Simulation summary

* chalcopyrite CdSnAs2 (I-42d), In substituting for Sn, 1 in 8: MACE-MPA-0 (machine-learned potential) substitution energy -0.3 eV
* B2 RuAl, point defect $\mathrm{Pb_{Ru}}$, 1 out of 16: MS1 (remark: doubtful: it includes the strain energy of another functional's geometry) substitution energy 2.0 eV
* PtZn3 (Pm-3m), Cu substituting for Pt, 1 in 8: r2SCAN+rVV10 (remark: doubtful) substitution energy 1.4 eV
* Y2Ir3Ga (R-3m), Al substituting for Ga, 1 in 4: GGA-PBEsol substitution energy -0.4 eV
* Ni$_{10}$Sn$_3$ (P6$_3$/m, #176), point defect $\mathrm{Sb_{Sn}}$, 1 out of 6: MACE-MPA-0 (machine-learned potential) substitution energy 0.1 eV
* Mo$_4$GaSe$_8$ (I$\bar{4}$m2, #119), point defect $\mathrm{Te_{Se}}$ (3-fold site), 1 out of 16: AM05 (remark: doubtful: it includes the strain energy of another functional's geometry) substitution energy 0.9 eV
* TiAg$_2$ (P6/mmm, #191), point defect $\mathrm{Cd_{Ag}}$, 1 out of 18: r²SCAN substitution energy -0.3 eV
* KLiS (P6$_3$/mmc, #194), point defect $\mathrm{Br_{S}}$, 1 out of 8: r2SCAN+D4 substitution energy 1.6 eV